DFT results

Formula  Space group  Case  Method  Remark  Result
(001) VRb2Se5 surface  C2  9.8 Å slab  DFT-HSE06  not the ground state; doubtful: the cell isn't fully relaxed  net magnetic moment μ 0.12 μB/atom
(0001) In3Ir2 surface  P-3m1  22.0 Å slab  HISS  -  density of states within about 0.2 eV of the Fermi energy 0.429 states/eV per atom